Simulation summary

Task: estimate the PBEsol result for Cu5PdY6 in Cmmm.
Answer: formation energy -0.33 eV/atom

Task: estimate the HISS result for the (010) CdPb3SnTe5 surface in Cm (6.7 Å thick).
Answer: ionization potential 5.01 eV

Task: estimate the HSE06 result for the (100) surface of ZrNbGa in P4/nmm (9.6 Å film).
Answer: work function 3.68 eV

Q: What does PBEsol give for a neutral Co vacancy in CoPtZn2 in P4/mmm (32-atom cell, from the pure elements)?
A: The formation energy is 0.37 eV.